Formula & Symmetry & Case & Method & Remark & Ea for diffusion at constant cv [eV] \\
\hline
molybdenum phosphide & P-6m2 & vacancy-assisted Mn migration, Mo-site substitutional–vacancy pair, vacancy also on the Mo site & PBEsol on r²SCAN geometries & the same calculation in r2SCAN missed its lab check & 3.86 \\
trimolybdenum silicide & Pm-3n & vacancy-assisted Ni migration, Mo-site substitutional–vacancy pair, vacancy also on the Mo site & RPBE on r²SCAN geometries & the same calculation in r2SCAN missed its lab check; an upper bound & 1.57 \\
zirconium nitride & Fm-3m & vacancy-assisted Fe migration, N-site substitutional–vacancy pair, vacancy also on the N site & optB86b-vdW on r²SCAN geometries & the same calculation in r2SCAN missed its lab check & 2.74 \\
Nb4N3 & I4/mmm & Ta migration by the vacancy mechanism, on Nb's site, paired with a vacancy of Nb & PBEsol on r²SCAN geometries & the same calculation in r2SCAN missed its lab check & 3.37 \\
vanadium nitride & P-6m2 & vacancy-assisted Ge migration, V-site substitutional–vacancy pair, vacancy also on the V site & PBEsol on r²SCAN geometries & the same calculation in r2SCAN missed its lab check; a structure wasn't relaxed in its final electronic state & 2.39 \\
dinickel silicide & Pnma & vacancy-assisted Cr migration, Ni-substitutional, in a pair with V_Ni, axes chosen so that c > a > b & DFT (r2SCAN) & this method missed its lab check & 1.47 \\
Mo3Al & Pm-3n & Li migration by the vacancy mechanism, on Mo's site, paired with a vacancy of Mo & optB86b-vdW on r²SCAN geometries & the same calculation in r2SCAN missed its lab check; an upper bound & 2.54 \\
tantalum carbide & Fm-3m & vacancy-assisted Os migration, C-site substitutional–vacancy pair, vacancy also on the C site & optB86b-vdW on r²SCAN geometries & the same calculation in r2SCAN missed its lab check & 2.53 \\